First-principles data

Within r²SCAN+rVV10 with HSE06 band edges, an antimony dopant on a germanium site (Sb$_{Ge}$) in chalcopyrite CdGeAs$_{2}$ (in the growth that favours it most) is found to have a formation energy (charge +1, Fermi level at VBM) of 0.32 eV and a formation energy (charge 0, Fermi level at VBM) of 0.84 eV. Al on Ga's site next to a vacancy of N in wurtzite GaN (space group P63mc) was studied in HSE, where its spin magnetic moment in the +3 charge state equals 0 μB, its spin magnetic moment in the +1 charge state equals 0 μB and its spin magnetic moment in the 0 charge state equals 1 μB. Within r²SCAN, the neutral gallium vacancy (V$_{Ga}$) in GaP (Ga-rich) is found to have an E$_{form}$ of 4.83 eV. Within r²SCAN with HSE06 band edges, hydrogen at an interstitial site (H$_{i}$) in NaRhZrO$_{4}$ (space group Imma) (in the growth that favours it most) is found to have an energy of defect formation with the Fermi level at the gap centre of 0.79 eV. Within r²SCAN, a neutral Co vacancy in CoNi7Si8 (space group P-1) (Co-rich) is found to have an E$_{form}$ of 2.10 eV. A random alloy of Sc2Te2.25Se0.75 (space group Fddd) was studied in r²SCAN+rVV10, where its energy of mixing equals 15.4 meV/atom, its regular solution parameter Ω equals 0.137 eV per shared site, its density equals 5.14 g/cm^3 and its relative volume deviation from Vegard's law equals 0.2 %. A chlorine dopant on an oxygen site (Cl$_{O}$) in SnTa$_{2}$O$_{6}$ (space group C2/c) (site 8f at 0.07 0.08 0.59, in the growth that favours it most) was studied in r²SCAN with HSE06 band edges, where its energy of defect formation with the Fermi level at the gap centre equals 1.64 eV. Within r²SCAN with HSE06 band edges, a magnesium dopant on a copper site (Mg$_{Cu}$) in Cu$_{2}$CdGeSe$_{3}$S (space group Cm) (in the growth that favours it most) is found to have a formation energy (charge +1, Fermi level at VBM) of 0.06 eV and a formation energy (charge 0, Fermi level at VBM) of 1.06 eV. SnS (space group Cmcm) was studied in r²SCAN+rVV10, where its calculated E$_{g}$ (1L) equals 2.07 eV, its calculated lowest single-layer direct bandgap equals 2.30 eV and its calculated monolayer bandgap with SOC equals 2.07 eV. Within r²SCAN, a neutral W vacancy in Ta3W (space group Immm) (W-rich) is found to have an E$_{form}$ of 3.30 eV. Migration of the tellurium interstitial in ordered Cd$_{0.25}$Zn$_{0.75}$Te (space group P$\bar{4}$3m) (path: the easiest) was studied in r²SCAN+rVV10 on a learned potential's paths, where its migration energy barrier equals 0.05 eV. Within r²SCAN, a (110)-oriented surface of L21 LaAg$_{2}$In (top layer LaAg$_{2}$In, then LaAg$_{2}$In) is found to have an electron work function of 3.38 eV. Within HSE, Si on In's site next to interstitial H in bixbyite In2O3 (space group Ia-3) is found to have a spin magnetic moment in the +2 charge state of 0 μB. A neutral Sc vacancy in ScInO3 (space group R-3) (Sc-rich) was studied in r²SCAN, where its formation energy without structural relaxation equals 15.55 eV and its change in total magnetization equals 1 μB. The copper vacancy (V$_{Cu}$) in AgCu$_{2}$PSe$_{4}$ (space group I$\bar{4}$2m) (in the growth that favours it most) was studied in r²SCAN with HSE06 band edges, where its energy of defect formation with the Fermi level at the gap centre equals -0.31 eV. Within HSE, an aluminum dopant on a zinc site (Al$_{Zn}$) in ordered Cd$_{0.5}$Zn$_{0.5}$O (space group Pna2$_{1}$) is found to have a (+/0) charge transition level above the VBM of 1.58 eV and a (+/0) charge transition level below the CBM of 0.02 eV. A complex of a carbon dopant on a phosphorus site and a magnesium dopant on an indium site (C$_{P}$–Mg$_{In}$) in InP was studied in r²SCAN, where its minimum computed energy of the pair at 4.9 Å relative to the pair at its shortest separation (total charge -2) equals -0.14 eV. Within r²SCAN, a (110)-oriented surface of Al$_{2}$GeO$_{4}$F$_{2}$ (space group Pnma) (top layer half a plane of O, then Al, O, O, GeF$_{2}$, AlO, AlO, GeF$_{2}$, O, O, Al and 2 O) is found to have an E$_{SS}$ − E$_{V}$ (filled surface states) of 0.68 eV and an azimuthally averaged tensile surface stress of 1.3 N/m. The (110) surface of Ag2CuGeS4 (space group I-4) (ending in half a plane of S over S and AgGe) was studied in r²SCAN, where its electron work function equals 6.37 eV. F on O's site in orthorhombic LaScO3 (space group Pnma) (site 4c at 0.47 0.25 0.6, in the growth that favours it most) was studied in r²SCAN with HSE06 band edges (remark: further charges may be stable), where its energy of defect formation with the Fermi level at the gap centre equals -1.25 eV. The germanium vacancy (V$_{Ge}$) in Ag$_{2}$HgGeS$_{4}$ (space group I$\bar{4}$2m) (in the growth that favours it most) was studied in r²SCAN with HSE06 band edges (remark: further charges may be stable), where its formation energy (charge +4, Fermi level at VBM) equals 1.35 eV, its formation energy (charge +3, Fermi level at VBM) equals 0.90 eV, its formation energy (charge +2, Fermi level at VBM) equals 0.52 eV, its formation energy (charge 0, Fermi level at VBM) equals 2.06 eV, its formation energy (charge -1, Fermi level at VBM) equals 3.13 eV and its formation energy (charge -2, Fermi level at VBM) equals 4.37 eV. A nitrogen dopant on a sulfur site (N$_{S}$) in ordered SrSe$_{0.75}$S$_{0.25}$ (space group R$\bar{3}$m) was studied in r²SCAN+rVV10 with HSE06 band edges, where its unpaired electron number in the q = +2 state equals 1, its unpaired electron number in the q = +1 state equals 0.00, its unpaired electron number in the q = 0 state equals 1 and its unpaired electron number in the q = -1 state equals 0.00. A carbon dopant on an oxygen site (C$_{O}$) in PbB$_{4}$O$_{7}$ (space group Pmn2$_{1}$) (site 4b at 0.22 0.87 0.32) was studied in r²SCAN with HSE06 band edges (remark: further charges may be stable), where its unpaired electron number in the q = +4 state equals 0.00, its unpaired electron number in the q = +2 state equals 0.00, its unpaired electron number in the q = 0 state equals 0.00, its unpaired electron number in the q = -1 state equals 1 and its unpaired electron number in the q = -2 state equals 0.00. Within r²SCAN, a (100)-oriented surface of CaB$_{4}$ (space group P4/mbm) (top layer Ca, then B) is found to have an azimuthally averaged tensile surface stress of -0.4 N/m. Within HSE, a native selenium interstitial (Se$_{i}$) in Ag$_{3}$VSe$_{3}$S (space group R3m) (remark: further charges may be stable) is found to have a (0/-) charge transition level above the VBM of 0.50 eV and a (0/-) charge transition level below the CBM of 1.05 eV. Within r²SCAN, a (010)-oriented surface of BaSi$_{6}$N$_{8}$ (space group Imm2) (top layer 2 N, then N, from the bulk band edges) is found to have a VBM depth below vacuum of 6.10 eV. A (0001)-oriented surface of CaHgPb (space group P6$_{3}$/mmc) (top layer Ca, then HgPb) was studied in r²SCAN, where its electron work function equals 2.34 eV. Hydrogen at an interstitial site (H$_{i}$) in Lu$_{3}$B$_{5}$O$_{12}$ (space group Pmna) (in the growth that favours it most) was studied in r²SCAN with HSE06 band edges, where its energy of defect formation with the Fermi level at the gap centre equals 1.17 eV. Within r²SCAN, a (100)-oriented surface of K$_{2}$(OH)Br (space group P2$_{1}$/m) (top layer O, then 2 K) is found to have an E$_{SS}$ − E$_{V}$ (filled surface states) of 0.17 eV and an azimuthally averaged tensile surface stress of 0.4 N/m. Within r²SCAN, the (001) surface of MnFe3B4 (space group Pm) (ending in Fe over B, B and Mn and, on the other side, ending in Fe over B, B, Fe and Mn) is found to have an averaged surface energy E$_{surf}$ of 2.83 J/m^2 and an average tensile surface stress (τ$_{11}$ + τ$_{22}$)/2 of 0.2 N/m. Within r²SCAN with HSE06 band edges, a magnesium dopant on a gallium site (Mg$_{Ga}$) in Sr$_{2}$CuGaO$_{3}$S (space group P4/nmm) is found to have a (0/-) charge transition level above the VBM of 0.10 eV and a (0/-) charge transition level below the CBM of 1.96 eV. A (11$\bar{1}$)-oriented surface of ordered AgIn$_{0.5}$Ga$_{0.5}$TeSe (space group C2) (top layer Te, then Ga, from the bulk band edges) was studied in r²SCAN+rVV10, where its VBM depth below vacuum equals 5.45 eV.